Formula	Space group	System	Method	Remark	Result
gas-phase reaction CH3CH2SH + SiCl(OSiH3)3 → HCl + Si(OSiH3)3(SCH2CH3)	-	second reactant: a molecular model of a chloride; surface modeled: silica	ωB97X-D3(BJ)	-	molar reaction entropy ΔrS at T = 298 K and p = 1 bar -55.0 J/(mol K); ZPE correction to ΔH_rxn -2.8 kJ/mol
low quartz (SiO₂)	-	O vacancy (V_O), charge -1, spin 1/2, about C1 symmetry, nucleus: Si with 3 O at 1.67 to 1.70 Å and 1 Si at 2.43 Å, with the most spin	PBEsol on HSE06 geometries	a lower, rearranged state exists	net spin within the atom's Voronoi cell 0.359 electrons
the gas-phase protolysis Pt(CH3)2(cod) + HI → Pt(CH3)(cod)I + CH4	-	cod: 1,5-cyclooctadiene	ωB97X-D3(BJ)	-	singlet TS entropy relative to isolated reactants (T = 298 K, p = 1 bar) -151.8 J/(mol K); ZPVE term in the enthalpy barrier for the singlet channel with respect to infinitely separated reactants 2.8 kJ/mol
hydroxylated α-Al2O3(0001), with 15.3 bridging OH per nm²	-	reaction O-H* + Si(OEt)4 → O-Si(OEt)3* + EtOH (first ligand exchange), 1.37 nm² cell	r2SCAN+rVV10	-	Si-O bond length of the newly formed bond in the product 1.60 Å
ZnEt2 adsorbed on bare cubic TaN(100), distorted	-	coverage 0.65 per nm², intact	r2SCAN+rVV10	the thin slab distorts; the surface is metastable, as it has a lower form	total Bader charge summed over the adsorbate atoms, net of nuclear charge -0.09 e; adsorbate-induced work function change -0.30 eV
an isolated pair of neutral Be and Y atoms	-	lowest electronic state found, head-on collision, by centre-of-mass energy	scalar-relativistic r2SCAN	not checked against measurements	classical turning point at 1 eV 1.914 Å; classical turning point at 3 eV 1.685 Å; classical turning point at 10 eV 1.332 Å; classical turning point at 30 eV 1.059 Å; classical turning point at 100 eV 0.780 Å; classical turning point at 300 eV 0.543 Å
gas-phase reaction Sn(SiH3)Cl3 → Sn(SiH3)Cl2 + Cl	-	-	a collision-limit estimate on PBE0-D3(BJ)	not checked against measurements	log₁₀ of the upper-bound high-pressure-limit rate coefficient in s⁻¹ at 200 °C -21.7; log₁₀ of the upper-bound high-pressure-limit rate coefficient in s⁻¹ at 300 °C -14.8; log₁₀ of the upper-bound high-pressure-limit rate coefficient in s⁻¹ at 400 °C -10.0
MoSi₂	#139	freestanding NW (wire axis ∥ [110], D = 0.58 nm), 9 atoms per repeat, as Mo3Si6, 300 K, current along the wire	r²SCAN	not checked against measurements; partly reconstructed from the ideal cut	ballistic-limit conductance (chemical potential shift Δμ = -0.2 eV) 2.39 G₀; ballistic-limit conductance (chemical potential shift Δμ = -0.1 eV) 0.466 G₀; ballistic-limit conductance (chemical potential shift Δμ = +0.1 eV) 0.513 G₀; ballistic-limit conductance (chemical potential shift Δμ = +0.2 eV) 1.99 G₀
O on Te's site in free-standing monolayer GaTe	-	-	dielectric-dependent range-separated hybrid r2SCAN	depends on the cell's size; such values missed their lab check	acceptor ionization energy (0/-1) 2.54 eV; E_CBM - E(0/-1) 0.29 eV; (0/-1) transition level referenced to vacuum -3.55 eV
bare W(110)	-	inhibitor layer of 1-octanethiol (bound by OctSH → C8H17S* + ½ H2), 1.48 nm² cell	r2SCAN+rVV10	this method missed its lab check on layers' densities and losses	θ_sat, until sites run out or further molecules gain over 2.0 eV less than the first 6.1 molecules per nm²
gaseous Rh(Me-amd)(C2H4)2	-	name: (N,N'-dimethylacetamidinato)bis(ethylene)rhodium	binary-encounter-Bethe (BEB) theory on Hartree-Fock orbitals with an ωB97M-V threshold	not checked against measurements; Hartree-Fock's electronic state may differ from DFT's	electron-impact ionisation rate coefficient for Maxwellian electrons at kT = 2 eV 1.2e-15 m³/s; electron-impact ionisation rate coefficient for Maxwellian electrons at kT = 3 eV 7.7e-15 m³/s; electron-impact ionisation rate coefficient for Maxwellian electrons at kT = 5 eV 4.3e-14 m³/s; electron-impact ionisation rate coefficient for Maxwellian electrons at kT = 10 eV 2.1e-13 m³/s
Rh6 cluster on freestanding monolayer MoS₂ with one in 16 top S atoms missing	-	unreacted with the surface	rev-vdW-DF2	the same calculation in r2SCAN+rVV10 missed its lab check; rests on an intact structure that is metastable against reacting with the surface; the program warned about an electronic state	energy of the heaped or upright form less the flat-lying form -0.58 eV
gaseous AuF3⁺	-	doublet, cation of: gold trifluoride	ωB97X-D3(BJ)	-	shortest Au–F bond length (central atom to ligand) 1.825 Å; longest Au–F distance from the central atom to a ligand 1.856 Å; smallest ∠(F–Au–F) 92 degrees; max. bond angle F-Au-F 177 degrees
gas-phase reaction Mo(MeCp)(CO)2(NO) + H2 → MoH(CO)2(NO) + MeCpH	-	-	transition-state theory on r2SCAN-D4//PBE0-D3(BJ)	not checked against measurements; the saddle lies below the separated products; oxidative addition wasn't searched	log10 of the reaction frequency per molecule (s⁻¹) in 100 Pa of co-reactant at 200 °C -23.3; log10 of the reaction frequency per molecule (s⁻¹) in 100 Pa of co-reactant at 300 °C -17.4; log10 of the reaction frequency per molecule (s⁻¹) in 100 Pa of co-reactant at 400 °C -13.3
an extra Ru atom in amorphous SiOCN with 11% H	-	mean over cells' lowest sites	r²SCAN	not checked against measurements; the glass is a bond-switching model	E(+2/+1) - E_VBM 0.25 eV; E(+1/0) - E_VBM 1.20 eV; acceptor ionization energy (0/-1) 2.79 eV
the gas-phase dissociative electron attachment e⁻ + YCp → Y + Cp⁻	-	-	CCSD(T)//ωB97X-D3(BJ)	not checked against measurements; a ground state's spin is unsure; an atom's spin-orbit lowering may be too small	thermochemical onset at 0 K 2.45 eV
individual Ru atom on the (111) surface of Pt	-	-	PBEsol	the same calculation in r2SCAN+rVV10 missed its lab check on metal adatoms	adsorption energy referenced to the isolated gas-phase atom (negative if bound) -5.271 eV
O vacancy near the SiO₂/Si₀.₇₅Ge₀.₂₅(110) interface, with Si₀.₇₅Ge₀.₂₅ strained to Si	-	2.6 Å into the amorphous SiO2 from interface 2, at a site bonded to 2 Si	HSE06	one site in one model	net spin moment of the cell at charge +1 1 μB; smallest Si-Si interatomic distance across the vacant site (charge state +1) 3.91 Å; maximum Hirshfeld spin moment on a single atom (Si), charge state +1 0.66 μB
antiferrodistortive SrTiO₃	-	strontium–oxygen divacancy (V_Sr–V_O), charge +1, spin 1/2, on the O site with 4 Sr and 2 Ti at a mean 2.49 Å, about C1 symmetry, nucleus: Sr with 11 O at 2.58 to 2.82 Å, 2.58 Å from the atom with the most spin	HSE06	this charge is never the stable one; some of the distortion may be the host's own; the isotropic part lacks core polarization	⁸⁷Sr principal hyperfine coupling constant of smallest magnitude 5.37 MHz; principal HFCC A(⁸⁷Sr), intermediate in magnitude 6.40 MHz; principal HFCC A(⁸⁷Sr), greatest in magnitude 7.08 MHz
SrAu5	P6/mmm	-	TASK	not checked against measurements	total Fermi surface area, summed over both spins 25.1 Å⁻²; ⟨vF⟩ 11.4 ×10⁵ m/s; density of states at the Fermi level 0.307 states/(eV atom)
gas-phase dissociative ionization e⁻ + Si(OMe)3(OAc) → Si(OMe)3 + OAc⁺ (rearranged) + 2 e⁻	-	-	ωB97M-V//ωB97X-D3(BJ)	not checked against measurements	thermochemical onset at 0 K 13.16 eV
a-InGaZnO₄ (cooling rate 270 K/ps)	-	Zn atom (with a share of the trapped electrons; neighbours O at 1.91, 1.94 and 2.07 Å; nearest metal In at 2.66 Å; 1.99 Å from the defect) at an O vacancy holding one H (charge -1; as H on metal; the missing O was bonded to 1 In and 3 Zn; nearest metals In at 1.6 Å, In at 1.8 Å, Zn at 2.0 Å, Zn at 3.6 Å and In at 3.9 Å)	r²SCAN	not checked against measurements; a learned potential made the glass; metals trap two of the electrons, and in HSE06 such forms are almost never as stable as charge +1; includes a lasting rearrangement of the glass; without the cell's charged background, about 0.2 eV higher per unit of positive charge; with the core hole its sign may differ	initial-state Zn 1s core-level binding energy shift relative to the Zn average in the defect-free film 1.14 eV; initial-state zinc 1s core-electron binding energy minus that of the same atom without the defect 1.14 eV
SiH₂OC(CH₃)(CHC(CH₃)(O))* → acac* + SiH₂* on the Si-terminated (011) surface of MnP-type RhSi (b < a < c)	-	acac: acetylacetonate	harmonic transition-state theory on rev-vdW-DF2	this method missed its lab check on barriers	log10 of the forward rate constant in s⁻¹ at 200 °C 2.6; log10 of the forward rate constant in s⁻¹ at 300 °C 4.8; log10 of the forward rate constant in s⁻¹ at 400 °C 6.4; log10 of the reverse rate constant in s⁻¹ at 300 °C, per site at unit coverages 10.8
amorphous ternary oxide containing indium and zinc in a mole ratio of 1 to 3	-	O atom (of a hydroxyl; neighbours Zn at 2.08 Å (which has 4 O), Zn at 2.09 Å (4 O), In at 2.32 Å (5 O); H at 0.974 Å; 0.97 Å from the defect) at an O vacancy holding two H (charge +2; as one H on metal and a hydroxyl; the missing O was bonded to 3 In and 1 Zn; nearest metals Zn at 2.1 Å, In at 2.1 Å, In at 2.2 Å, In at 2.7 Å and Zn at 2.8 Å)	LAK ΔSCF on r2SCAN geometries	a learned potential made the glass; without the cell's charged background, about 0.2 eV higher per unit of positive charge	core-electron binding energy shift ΔCEBE of O 1s from the O mean in the defect-free film 1.73 eV
the aqueous equilibrium [Ni(C2H5O7P2)(H2O)4]⁻ ⇌ [Ni(C2H4O7P2)(H2O)4]²⁻ + H⁺	-	ligand, in any protonation state: 1-hydroxyethane-1,1-diphosphonate	ωB97M-V/SMD//B3LYP-D4 with no outer waters and a literature proton hydration energy	this method missed its lab check; the method's mean absolute error on like measurements is 4.1 log units	−log₁₀ Ka (T = 25 °C) 8.5; standard reaction Gibbs energy at 25 °C 48.5 kJ/mol
CaSi	Cmcm	stoichiometric crystal	PBEsol + transition-state theory with r2SCAN vibrations	the same calculation in r2SCAN missed its lab check on diffusion in compounds; a lower path may exist	-d ln D/d(1/kBT) at 300 °C, D being the net-transport (not tracer) diffusivity of Si along a 2.77 eV; base-10 logarithm of the net-transport diffusion coefficient of silicon along [100], as distinct from its tracer value, in cm²/s at 100 °C -37.7; base-10 logarithm of the net-transport diffusion coefficient of silicon along [100], as distinct from its tracer value, in cm²/s at 300 °C -24.6; base-10 logarithm of the net-transport diffusion coefficient of silicon along [100], as distinct from its tracer value, in cm²/s at 400 °C -21.0
gaseous VO(OiPr)	-	name: isopropoxooxovanadium	binary-encounter-Bethe (BEB) theory on Hartree-Fock orbitals with an ωB97M-V threshold	not checked against measurements; its ionization threshold is unsure; Hartree-Fock's electronic state may differ from DFT's	maximum total EI cross section 14.4 Å²; electron energy at the ionization cross section maximum 84 eV
hydroxylated monoclinic HfO₂(1̄11) surface (2.3 terminal OH/nm², 2.3 bridging OH/nm²)	-	surface O atom (bonded to 2 Hf; accepting an H bond from N; 0.7 Å below the adsorbate-free surface's top heavy atom) beside reacted Sn(NMe2)4 (turned into C8H25N4Sn (with H from the slab, on Hf and O)), coverage 0.76 per nm²	PBEsol ΔSCF on r2SCAN+rVV10 geometries	its lab check passed, but had no case like this; other products may be lower	O 1s core-level binding energy (CLBE, from the surface's pre-adsorption vacuum level, aligned to one measured peak) 534.52 eV; EB(O 1s) − EB(substrate O 1s) -0.83 eV
the reaction CN* → C* + N* on Si-terminated ZrSi2(021) (axes c < a < b)	-	-	r2SCAN+rVV10//rev-vdW-DF2	the same calculation in rev-vdW-DF2 missed its lab check	activation energy from the adsorbed reactant 1.75 eV
fragmentation pathway [BH₂F]⁺ → BHF + [H]⁺ (gas phase)	-	-	ωB97M-V//ωB97X-D3(BJ)	not checked against measurements	dissociation energy at 0 K 6.11 eV
Ru	#194	N in an interstitial site at an edge ⟨a⟩ dislocation on the prismatic plane, Burgers vector 1/3⟨11-20⟩, line along [0001], glide plane (1-100), one defect per 8.5 Å of line	r2SCAN on PBEsol geometries	this method missed its lab check in other metals	segregation energy to the dislocation, sign chosen so that positive means attraction 2.08 eV
hexagonal wurtzite AlN(0001) slab between the N-terminated (111) surfaces of two TiN electrodes shorted together	-	8 cation planes thick, rock-salt TiN strained to fit the film, abrupt single-domain model	TASK on r2SCAN+rVV10 geometries	the same calculation in HSE06 missed its lab check; an electrode reconstructed; sensitive to the k-mesh	n-type SBH (polarization away from the interface) 3.39 eV; Schottky barrier for electrons ΦBn (P toward the contact) 3.90 eV; p-type SBH (polarization away from the interface) 2.63 eV; hole Schottky barrier height with polarization pointing toward the interface 2.12 eV